Crystal & Functional & Remark & E$_m$ of the Ta–vacancy complex on Mo sites, ∥ [001] [eV] & E$_m$ of the Ta–vacancy complex on Mo sites, ∥ [1$\bar{2}$0] [eV] & Diffusion barrier of the Ta interstitial or interstitialcy along [1$\bar{2}$0] [eV] \\
\hline
intergranular diffusion of tantalum along the Σ5(210)[001] symmetrical tilt boundary of bcc molybdenum & DFT (r2SCAN) & this method missed its lab check; may depend on the cell's width & 2.13 & 3.22 & 2.59 \\